DFT results

- monoclinic HfO2 (P21/c), Ag on Hf's site, charge +2, spin 1/2, about C1 symmetry, nucleus: Hf with 7 O at 2.02 to 2.24 Å, 2.15 Å from the atom with the most spin: PBEsol on HSE06 geometries Voronoi spin population of the atom -0.008 electrons